Computed values

Crystal & Space group & Case & Functional & Remark & Result \\
\hline
amorphous SiO2 with 4.1 OH per nm² & - & C atom (in a molecule with no bond to the surface; bonded to 3 H and C) of intact adsorbed SiMe3(OEt), coverage 0.69 per nm² & r2SCAN+rVV10 & one small patch, and a learned potential made the glass; the surface is metastable, as it has a lower form & r(C-H) 1.09 Å; bond distance R(C–C) 1.51 Å; z − z(top heavy atom of the adsorbate-free surface) 1.2 Å \\
the gas-phase reaction InMe2(dmae) → InMe2 + dmae & - & dmae: 2-dimethylaminoethoxo & a collision-limit estimate on PBE0-D3(BJ) & not checked against measurements & upper limit of log10 k∞ (k∞ in s⁻¹) at 200 °C -19.6; upper limit of log10 k∞ (k∞ in s⁻¹) at 300 °C -12.6; upper limit of log10 k∞ (k∞ in s⁻¹) at 400 °C -7.7 \\
SiH3OC(CH3)(CHC(CH3)(O))* → SiH2OC(CH3)(CHC(CH3)(O))* + H* on Mo(110) & - & - & RPBE//rev-vdW-DF2 & it probably has a faster way to split & apparent activation barrier, referenced to the gas-phase reactant -2.29 eV \\
adsorbed H atom on O-precovered Ru(0001), O precoverage 12.6 × 10¹⁴ cm⁻² & - & 1.59 nm² cell & RPBE//rev-vdW-DF2 & the same calculation in rev-vdW-DF2 missed its lab check on clean surfaces & formation energy w.r.t. H2 gas 0.06 eV \\
rutile-type TiO2 with 2 substitutional Al on the Ti sublattice and 1 vacancy on the O sublattice per 16-formula-unit cell & - & lowest arrangement found, (110) film strained 50% of the way to the lattice of SnO2, space group Cm, the ideal rutile cell's axes a ≤ b & GGA-PBEsol & the same calculation in PBEsol on the r2SCAN+rVV10 structure missed its lab check; the rutile cell can't hold a distortion that may lower it; for one orientation of the dopants & ε∞,aa 6.09; ion-clamped dielectric constant along b 6.09; ε∞ along c 6.90 \\
exchange reaction GeH4(g) + SiH2Cl2(g) → GeH3Cl(g) + SiH3Cl(g) & - & - & transition-state theory with Eckart tunneling on PBE0-D3(BJ)//ωB97X-D3(BJ) & not checked against measurements & decadic logarithm of the reaction rate constant in cm³ per molecule per second at 100 °C in the high-pressure limit -37.1; decadic logarithm of the reaction rate constant in cm³ per molecule per second at 200 °C in the high-pressure limit -31.9; decadic logarithm of the reaction rate constant in cm³ per molecule per second at 300 °C in the high-pressure limit -28.5; decadic logarithm of the reaction rate constant in cm³ per molecule per second at 400 °C in the high-pressure limit -26.0 \\
a 6-layer stack of InSe in AbbA BccB CaaC AbbA BccB CaaC stacking & - & sites lettered from the bottom, anions in capitals & LDA & not checked against measurements & absolute VBM position (referenced to the vacuum above) -5.485 eV; vacuum-aligned CBM (top-side vacuum reference) -4.946 eV \\
monoclinic zirconium(IV) oxide & P2_1/c & vacant Zr site, charge -3, spin 1/2, about C1 symmetry, nucleus: Zr with 7 O at 2.04 to 2.29 Å, 2.06 Å from the atom with the most spin & r2SCAN on HSE06 geometries & this charge is never the stable one; the isotropic part lacks core polarization; in a test radical the isotropic part was over 25% off the all-electron value & ⁹¹Zr dipolar hyperfine term T (A∥ = a_iso + 2T) -1.70 MHz \\